DFT results

splitting of adsorbed methylcyclopentadienyl (MeCp*) into cyclo[C(CH2)CHCHCHCH]* and H*, on Ir(100) | optB88-vdW//rev-vdW-DF2 (remark: not checked against measurements) | energy of reaction with all species adsorbed separately -0.39 eV
the reaction HCOOH* → HCOO* + H* on Ru(0001) precovered with 1.3 hfac per nm², 1.59 nm² cell, hfac: hexafluoroacetylacetonate | optB88-vdW//rev-vdW-DF2 (remark: not checked against measurements; an adsorbed state may be short-lived) | energy of reaction with all species adsorbed separately -0.85 eV
the reaction AlH(hfac)* → AlH* + hfac* on Al/Cu-terminated θ-CuAl2(101), hfac: hexafluoroacetylacetonate | RPBE//rev-vdW-DF2 (remark: this method puts whole depositions too far uphill; the surface itself rearranges) | energy of reaction with all species adsorbed separately 1.12 eV
formation of SiHCl2* and H* from SiH2Cl2* on the Ni/Si-terminated NiSi(111) slab with CO preadsorbed at a surface density of 8.6 nm⁻², simulation cell of 1.16 nm² in the surface plane | r²SCAN+rVV10//rev-vdW-DF2 (remark: not checked against measurements; the surface itself rearranges; the layer rearranges into a higher form than its reference, and a lower one may exist) | energy of reaction with all species adsorbed separately -0.05 eV
dissociation of adsorbed N2O into adsorbed N2 and O on Rh(111) with 1.9 preadsorbed Cp ligands per nm², simulation cell of 1.57 nm² in the surface plane | r²SCAN+rVV10//rev-vdW-DF2 (remark: not checked against measurements; the slab's lower magnetic state isn't used) | energy of reaction with all species adsorbed separately -2.53 eV
H-transfer step from adsorbed CH3CH2CH3 to the Pt(111) surface, CH3CH2CH3* → CH3CH2CH2* + H* | rev-vdW-DF2 (remark: not checked against measurements) | energy of reaction with all species adsorbed separately -0.12 eV
α-cristobalite SiO2(101) with 4.9 single silanols per nm², reaction O-Mn(C5H5)* + H2 → O-MnH* + CpH (co-reactant's ligand exchange; following O-H* + MnCp2 → O-Mn(C5H5)* + CpH; the grafted Mn is bonded to one O and one OH of the surface), 1.63 nm² cell | HSE06-D3(BJ)//r²SCAN+rVV10 (remark: not checked against measurements; a second program differs on some of this step's energies; the reference surface isn't in its lowest form; the reference surface relaxed to a lower form) | energy change on going from the separated reactants to the separated products 1.12 eV | reaction energy from separated reactants to adsorbed products, before desorption 0.41 eV | ΔE_des of the gaseous product 0.70 eV
reaction MoHCp2Cl* + H* → MoCp2Cl* + H2* on Mo(110) | r²SCAN+rVV10//rev-vdW-DF2 (remark: this method puts whole depositions too far uphill; an adsorbate's ring lies on the surface, and has nearly left its metal) | energy of reaction with all species adsorbed separately 1.08 eV
reaction Hf(MeCp)2(NH3)* → Hf(MeCp)2* + NH3* on Hf/N-terminated HfN(100) | RPBE//rev-vdW-DF2 (remark: this method puts whole depositions too far uphill) | energy of reaction with all species adsorbed separately -1.51 eV
splitting of chemisorbed CH3N(CH2)CH2 into adsorbed CH3N(CH)CH2 and a hydrogen adatom on Al-terminated NiAl(100) | optB88-vdW//rev-vdW-DF2 (remark: not checked against measurements) | energy of reaction with all species adsorbed separately -0.10 eV
the reaction Co(Me-amd)2* + H* → Co(Me-amd)* + HMe-amd* on Co/Si-terminated CoSi2(110), HMe-amd: N,N'-dimethylacetamidine, Me-amd: N,N'-dimethylacetamidinate | r²SCAN+rVV10//rev-vdW-DF2 (remark: this method puts whole depositions too far uphill) | energy of reaction with all species adsorbed separately -2.14 eV
the reaction CH3CH* → CH2CH* + H* on Si/Ti-terminated Ti5Si3(0001) | RPBE//rev-vdW-DF2 (remark: not checked against measurements; the program warned about an electronic state) | energy of reaction with all species adsorbed separately -0.81 eV
Ge(110), with one H on each top Ge atom, etch step (*Ge)GeF3 + F(g) → *Ge• + GeF4(g) (F• breaking the last Ge-Ge back bond; once the site has reacted with 2 HF), 1.36 nm² cell | rev-vdW-DF2//r²SCAN+rVV10 (remark: not checked against measurements) | energy change of reaction, separated reactants to products after desorption -3.55 eV | reaction energy from the separated reactants to the adsorbed products, before desorption -3.79 eV | energy change on desorption of the gaseous product 0.23 eV
amorphous InGaZnO4 with 6.9 OH per nm², reaction O-H* + Zr(NEtMe)4 → O-Zr(NEtMe)3* + HNEtMe (first ligand exchange), 1.16 nm² cell | rev-vdW-DF2//r²SCAN+rVV10 (remark: not checked against measurements; one patch of a glass that a learned potential made; the path is probably at a poor site) | final-state energy with the by-product desorbed, referenced to the isolated reactants -1.87 eV | reaction energy from isolated reactants to adsorbed products (before desorption) -1.94 eV | energy required to desorb the gaseous product 0.07 eV
hydrogen-passivated Si(100)-2×1 surface with one hydrogen atom on each dimer atom, etch step H2O2(g) → H2O (near the surface, with no covalent bond to it) + O (on the site's neighbour Si and a further Si), with the surface's Si-Si and P-Si parted (the first reaction of H2O2 near the Si-Si back bond of (*Si)2(*SiH)SiH; doped with P; P in place of a subsurface Si, two bonds from the site), periodic slab with a lateral area of 1.18 nm² | rev-vdW-DF2//r²SCAN+rVV10 (remark: not checked against measurements; a state is metallic, and so sensitive to the k-mesh; for very heavy doping, and the dopant's effect is uncertain by about 0.1 eV) | ΔE (separated reactants → product) -3.77 eV
reaction Ti(CH3)2Cp2* → Ti(cyclo[CCHCHCHCH])(CH3)2(Cp)* + H* on Si/Ti-terminated C54-TiSi2(131) (axes a < b < c) | rev-vdW-DF2 (remark: this method puts whole depositions too far uphill; an adsorbate's ring lies on the surface, and has nearly left its metal) | energy of reaction with all species adsorbed separately -0.09 eV
dissociation step Al(CH3CH(CH2)CH3)F2_ads → Al(CH3CH(CH2)CH3)F_ads + F_ads at the Al-terminated (10-11) facet of Ni2Al3 | optB88-vdW//rev-vdW-DF2 (remark: this method puts whole depositions too far uphill) | energy of reaction with all species adsorbed separately 0.42 eV
cyclo[CH2CH2CH2CH2CH2]* ⟶ cyclo[CH2CH2CH2CH2CH]* + H* on Mo5Si3(110) with Si termination | optB88-vdW//rev-vdW-DF2 (remark: not checked against measurements) | energy of reaction with all species adsorbed separately -0.17 eV
a-HfAl2O5, reaction Hf-O + H2 → Hf-H + H-O of one molecule with one Hf-O bond, one 2.07 Å Hf–O bond selected for low product energy, attacked Hf with 7 O neighbours, leaving O with 2 Al and 1 Hf neighbours at 103° and 104° to the bond | r²SCAN on r²SCAN+rVV10 geometries (remark: the same calculation in r2SCAN+rVV10 missed its lab check on reaction energies; a learned potential made the glass; other bonds change too; the search is unsure in glasses with a metal; the attacked bond doesn't fully break) | ΔE_rxn (vs. free molecule + empty glass, negative = favourable) 0.64 eV
(0001) face of beta-Si3N4 carrying 6.0 OH and 6.0 NH groups per square nanometer, etch step (*N)2SiF2 + HF(g) + H2O(g) → (*N)SiF3 + *NH + H2O(g) (HF breaking the Si-N back bond, with H2O as the proton's relay; once the site has reacted with 1 HF; the site also has a dative bond to *NH2), periodic slab with a lateral area of 1.50 nm² | RPBE//r²SCAN+rVV10 (remark: not checked against measurements; other bonds change too; the surface is metastable, as it has a lower form) | overall reaction energy at the best site identified (reactants and products both separated) -1.78 eV
CH3F* → CH3* + F* on Al/Ru-terminated RuAl(110) | rev-vdW-DF2 (remark: not checked against measurements) | energy of reaction with all species adsorbed separately -1.46 eV
SiBr2I* scission to SiBrI* + Br* on Si-terminated ZrSi2 (021) (axis convention c < a < b) | rev-vdW-DF2 (remark: not checked against measurements) | energy of reaction with all species adsorbed separately -0.81 eV
(2×1)-reconstructed Si0.5Ge0.5(100) surface with each dimer atom terminated by one fluorine atom, etch step (*Ge)(*GeF)(*Si)SiF + H(g) → (*Ge)(*GeF)SiHF + *Si• (H• breaking the Si-Si back bond), at a site with one Si that starts bonded to F at 1.59, Si at 2.35, Ge at 2.39 and Ge at 2.47 Å, whose 2.35 Å bond breaks, 1.22 nm² cell | RPBE//r²SCAN+rVV10 (remark: not checked against measurements; one random arrangement of the alloy) | ΔE (separated reactants → product) -1.00 eV | reaction energy ΔE at the best site identified (product minus isolated reactants) -1.08 eV
surface reaction CH3NCH2* → CH3NCH* + H* on aluminum-terminated D023-ZrAl3(110) | rev-vdW-DF2 (remark: not checked against measurements) | energy of reaction with all species adsorbed separately -0.15 eV
hydroxylated rutile SnO2(110) with 4.7 terminal and 4.7 bridging OH groups per nm², reaction O-H* + InMe2(dmp) → O-InMe(dmp)* + CH4 (first ligand exchange; dmp = 3-dimethylaminopropyl), 1.29 nm² slab cell | HSE06-D3(BJ)//r²SCAN+rVV10 (remark: not checked against measurements; other bonds change too; sensitive to the slab's thickness) | energy change on going from the separated reactants to the separated products -1.95 eV | reaction energy from separated reactants to adsorbed products, before desorption -2.19 eV | ΔE_des of the gaseous product 0.25 eV
5-fold site on the GaF3(01-12) surface, ligand transfer F* + SiCl3(CH3) → Cl* + SiFCl2(CH3), which hands Cl to a top Ga atom (originally bonded to 5 F), lateral cell area of 2.01 nm² | HSE06-D3(BJ)//r²SCAN+rVV10 (remark: not checked against measurements; the ligand ends on another atom) | ΔE from the most strongly bound state found to the isolated products 0.74 eV
H2* + Cl* → HCl* + H* on Co/Si-terminated CoSi(100) with a Cl precoverage of 8.5 per nm², simulation cell of 1.17 nm² in the surface plane | RPBE//rev-vdW-DF2 (remark: not checked against measurements; the surface itself rearranges; the layer rearranges into a higher form than its reference, and a lower one may exist) | energy of reaction with all species adsorbed separately -1.13 eV
reaction MoCp2* → Mo(Cp)* + (Cp)* on Mo/Si-terminated tetragonal MoSi2(110) | r²SCAN+rVV10//rev-vdW-DF2 (remark: this method puts whole depositions too far uphill) | energy of reaction with all species adsorbed separately 0.05 eV
surface reaction Al(CH3)3(a) → Al(CH3)2(a) + CH3(a) on Al-terminated Al3Ta(110) with I preadsorbed at 5.7 atoms nm⁻², simulation cell of 1.4 nm² in the surface plane | optB88-vdW//rev-vdW-DF2 (remark: this method puts whole depositions too far uphill; the layer rearranges into a higher form than its reference, and a lower one may exist; it may split as it lands; an adsorbed state may be short-lived) | energy of reaction with all species adsorbed separately -0.24 eV
amorphous HfSiO4, reaction Hf-O + HBr → Hf-Br + H-O of one molecule with one Hf-O bond, at one 2.02 Å bond picked as typical, with the attacked Hf bonded to 6 O, and the leaving O to 3 Hf at angles of 113° and 147° to the bond | rev-vdW-DF2 on r²SCAN+rVV10 geometries (remark: the same calculation in r2SCAN+rVV10 missed its lab check on reaction energies; a learned potential made the glass; other bonds change too; the search is unsure in glasses with a metal; the molecule splits at another bond first; the attacked bond doesn't fully break) | ΔE_rxn (vs. free molecule + empty glass, negative = favourable) 0.98 eV
surface reaction CH2CNH* → CH2CN* + H* over η2-CuAl(001) (Al/Cu termination, b < c < a setting) | RPBE//rev-vdW-DF2 (remark: not checked against measurements) | energy of reaction with all species adsorbed separately 0.27 eV
CH3NH* → CH3N* + H* on the Sc/Si-terminated ScSi(010) surface (lattice constants c < a < b) | RPBE//rev-vdW-DF2 (remark: not checked against measurements) | energy of reaction with all species adsorbed separately 0.70 eV